Computed values

Calculations on a Cu-for-Ti substitution (Cu$_{Ti}$) in rutile (titania) (charge -1, spin 1, about D2h symmetry, nucleus: O with 2 Ti at 1.90 to 1.92 Å and 1 Cu at 1.99 Å, 1.99 Å from the atom with the most spin, mean of 4 alike) with r2SCAN on HSE06 geometries (remark: in a test radical the isotropic part was over 25% off the all-electron value) yield an isotropic ¹⁷O hyperfine coupling a of -26.9 MHz and an axial ¹⁷O hyperfine coupling b (A∥ = a + 2b) of -12.7 MHz.

With ωB97M-V//ωB97X-D3(BJ), we obtain for the gas-phase dissociation CH2SiH3⁺ (rearranged) → SiH3⁺ + CH2 (parent molecule: silylmethyl radical) (remark: not checked against measurements) a dissociation energy at 0 K of 5.33 eV.